{"compound": "Pt3Sc2Si5", "space_group": "Cmc21", "method": "r2SCAN", "G [GPa]": 66, "elastic modulus [GPa]": 174}
{"compound": "B3TaV", "space_group": "Cmcm", "method": "r2SCAN", "G [GPa]": 236, "elastic modulus [GPa]": 563}
{"compound": "Fe13Ga3", "space_group": "Amm2", "method": "r2SCAN", "maximum atomic magnetic moment μ_max [μB]": 2.79, "saturation magnetization [T]": 2.03, "magnitude of the spin polarisation P at the Fermi energy [%]": 43, "energy of the lowest non-ferromagnetic order relative to the ferromagnetic state [meV per magnetic atom]": 108}
{"compound": "Bi3CuLa5", "space_group": "P63/mcm", "method": "PBEsol", "average volume per atom [Å^3/atom]": 30.0}
{"compound": "BiBrMgS2", "space_group": "C2/m", "method": "r2SCAN", "mass density [g cm⁻³]": 5.20, "decomposition energy (negative if stable) [meV/atom]": -20, "cohesive energy [eV per atom]": 3.33}
{"compound": "ordered Mg0.75Zn0.25Se", "space_group": "Pmn21", "method": "HSE06", "average volume per atom [Å^3/atom]": 25.6}
{"compound": "Cu3AsS4", "space_group": "I-42m", "measured": "Cu3AsS4 (enargite, Pmn21): formation enthalpy -179 kJ/mol (298.15 K)", "method": "r2SCAN", "ΔE_f [eV per atom]": -0.28}
{"compound": "CaK2O4Pb", "space_group": "P2/m", "method": "r2SCAN+rVV10", "magnetic moment [μ_B/atom]": 0.00}